Simulation summary

We ran r2SCAN+rVV10 on a slab model of the antipolar orthorhombic Pbca HfO₂ (001) surface (free-standing, 6 cation layers) (indexed on a 10.0 × 5.2 × 5.0 Å cell, bare, doped with 2 Y for Hf and 1 O vacancy per 52 Å² cell, dopants in the second cation layer) (remark: not checked against measurements; includes a lasting rearrangement of the host; includes a move of the O vacancy to the surface) and found that its dissolution energy of bixbyite Y₂O₃ with displaced host cations forming monoclinic HfO₂ is 0.042 eV per Y and its doping-induced shift of the dopant-side vacuum level relative to the far-side vacuum level is -0.53 eV.

When the etch step (*N)SiCl3 + HCl(g) + H2O(g) → *NH + H2O(g) + SiCl4(g) (HCl breaking the last Si-N back bond, with H2O as the proton's relay; once the site has reacted with 2 HCl) on (0001) surface of β-Si₃N₄ terminated by Cl (6.0 nm⁻²) and NH (6.0 nm⁻²) (1.50 nm² cell) is calculated with HSE06-D3(BJ)//r2SCAN+rVV10 (remark: includes the strain of a crowded layer; one edge is a state of the slab's back), the calculated thin-slab bandgap (before the etch step, surface states included) is 5.01 eV, the highest occupied level of the slab relative to the vacuum level before reaction is -7.13 eV, the vacuum-referenced lowest unoccupied eigenvalue of the slab prior to the step is -2.12 eV, the calculated E_LUMO − E_HOMO of the reacted thin slab (surface states counted, any gas product removed) is 5.00 eV, the highest occupied energy level of the slab relative to vacuum after the reaction step and removal of any gaseous product is -6.90 eV and the lowest unoccupied energy level of the slab relative to vacuum after the reaction step and removal of any gaseous product is -1.90 eV.

We ran PBEsol ΔSCF on r2SCAN+rVV10 geometries on a C atom (bonded to 3 H and O; one of 4 alike) of intact adsorbed Hf(OMe)4 on TiN(111), with a full layer of NH in the places of the next N (coverage 1.08 per nm²) (remark: its lab check passed, but had no case like this; an idealized termination; the hole is probably overscreened in this small cell) and found that its C 1s BE (vs. E_F, one-point calibration to experiment) is 286.19 eV.

We ran ωB97M-V/SMD//B3LYP-D4 on the second transition state in the aqueous cleavage of the Si-N bond of SiCl(OH)2-NHSiH3 (a cluster model of nitride with leftover Cl) by HF with H3PO4 (3 further explicit waters, etchant at 1 mol/L, its parts already together, associative path; at this point: H transfer) and found that its WBI(Si–N_leaving) is 0.64, its IAO charge on the central Si atom is 1.74 e and its leaving N atom charge (IAO) is -1.08 e.

We ran rev-vdW-DF2 on the band of the Ge-H stretch of GeH bonded to three Si (one mode per cell) at the reacting site before the step Cl* + H* → HCl(g) (at an adatom and the nearest rest atom (Si-Cl and Ge-H)) on otherwise clean Si(111)-2×2 with adatoms (1.5 nm² cell) (remark: not checked against measurements) and found that its IR intensity per cell with the field normal to the surface is 11 km/mol.

We ran rev-vdW-DF2 on H₂O adsorbed on Ir(111) with a precoverage of 7.8 CO nm⁻² (1.03 nm² cell) and found that its O–H bond length in the adsorbate is 0.98 Å.

We ran r2SCAN+rVV10 on the band of the bend of OH bonded to Si (mixed with the antisymmetric Si-O stretch of OH bonded to Si; the 3rd highest in wavenumber of 3 such; one mode per cell) at the reacting site after the step (O)2Hf(NEtMe)2* + H2O → (O)2Hf(NEtMe)(OH)* + HNEtMe (earlier: Hf(NEtMe)4 binds at O-H and loses NEtMe as HNEtMe, then the grafted group loses NEtMe as HNEtMe to another O-H) on SiO₂ (amorphous, surface OH: 4.1 nm⁻²) (1.5 nm² cell) (remark: not checked against measurements; one small patch, and a learned potential made the glass; the product may have lower forms) and found that its IR intensity per cell with the field normal to the surface is 5.9 km/mol.

We ran r2SCAN ΔSCF on HSE06 geometries on an Al atom (bonded to 1 F at 1.71 Å and 4 O at 1.82 to 2.05 Å; bonded to the added F; 2.2 Å into the amorphous Al2O3 from the interface) at an As dangling bond (backed by one As, one Ga and one In) with added F (charge -1; spin moment 1 μB; 0.2 Å into the In0.5Ga0.5As from the interface) in a stack of As-terminated In₀.₅Ga₀.₅As(001)/Al₂O₃ heterostructure (remark: atoms' shifts narrowly missed their lab check; one small model of the interface; the alloy is an ordered stand-in; the mean of any spin-split line; the passivant doesn't stay bonded at the defect; the defect has rebonded away from its first site; the frozen core made Al's shifts 12% off in test molecules) and found that its Al 2p BE shift vs. the same atom without the defect is -0.92 eV.